1. otherwise H-terminated Si(001)-(2×1) with rebonded SB steps, reaction H2O(g) → OH* + H* (dissociative adsorption) at the two atoms of the upper terrace's last dimer (bare Si and bare Si), surface cell area 4.73 nm²: HSE06-D3(BJ)//r2SCAN+rVV10 with a CCSD(T) cluster correction (remark: not checked against measurements) adsorption energy prior to reaction, negative for binding -0.49 eV, reaction energy ΔE, separated reactants → product -2.56 eV
2. Ge(110) with H termination away from the reaction site, reaction Si3H8(g) → Si2H5* + SiH3* (dissociative adsorption) at two bonded surface atoms (bare Ge and bare Ge), surface cell area 1.36 nm²: r2SCAN+rVV10 (remark: not checked against measurements) adsorption energy prior to reaction, negative for binding -0.54 eV, reaction energy ΔE, separated reactants → product -1.99 eV
3. α-cristobalite SiO2(101) with 4.9 Q3 silanols per nm², etch step (*O)3Si(OH) + HF(g) → (*O)3SiF + H2O(g) (HF replacing OH), surface unit cell of 1.63 nm²: r2SCAN+rVV10 (remark: not checked against measurements) pre-reaction adsorption energy, negative for a bound state -0.70 eV, reaction energy from the separated reactants to the separated products -0.24 eV, energy of the separated products relative to the separated reactants, at the most favourable site found -0.34 eV, reaction energy from the separated reactants to the adsorbed products, before desorption -0.63 eV, E_des of the gaseous product 0.38 eV
4. clean Si0.5Ge0.5(001)-(2×1), coherently strained to the Si lattice constant (−2.0%), reaction SiH2Cl2(g) → SiHCl2* + H* (dissociative adsorption) at the two atoms of one dimer (bare Ge and bare Ge), surface cell area 2.36 nm²: r2SCAN+rVV10 (remark: not checked against measurements; one random arrangement of the alloy) adsorption energy prior to reaction, negative for binding -0.41 eV, reaction energy ΔE, separated reactants → product -1.66 eV
5. NH2/NH-terminated β-Si3N4(0001) (6.0 and 6.0 nm⁻², respectively), etch step (*N)SiF3 + HCOOH(g) → *NH + SiF3(OCHO)(g) (HCOOH breaking the last Si-N back bond; once the site has reacted with 2 HF), surface unit cell of 1.50 nm²: rev-vdW-DF2//r2SCAN+rVV10 (remark: not checked against measurements) pre-reaction adsorption energy, negative for a bound state -0.66 eV, reaction energy from the separated reactants to the separated products -0.11 eV, reaction energy from the separated reactants to the adsorbed products, before desorption -0.64 eV, E_des of the gaseous product 0.53 eV
6. otherwise H-saturated Si(001)(2×1), reaction Si2H6(g) → SiH3* + SiH3* (dissociative adsorption; SiH3 goes to the Si atom and SiH3 to the Sn atom) at the two atoms of one dimer (bare Si and bare Sn), surface cell area 2.36 nm²: r2SCAN+rVV10 (remark: not checked against measurements) adsorption energy prior to reaction, negative for binding -0.54 eV, energy of reaction from isolated reactants to product, at the best site identified -2.14 eV
7. bare monoclinic WO3(001), reaction SiMe3(NMe2) → SiMe3* + NMe2* (dissociative adsorption), surface cell area 1.08 nm²: RPBE//r2SCAN+rVV10 (remark: not checked against measurements) adsorption energy prior to reaction, negative for binding 1.23 eV
8. F-terminated m-HfO2(-111) (18.3 F nm⁻²), ligand transfer F* + HCl → Cl* + HF, which hands Cl to a top Hf atom (originally bonded to 5 F and 3 O), surface unit cell of 1.31 nm²: rev-vdW-DF2//r2SCAN+rVV10 (remark: not checked against measurements; the starting site has a lower form; the surface is metastable, as it has a lower form) pre-reaction adsorption energy, negative for a bound state -0.28 eV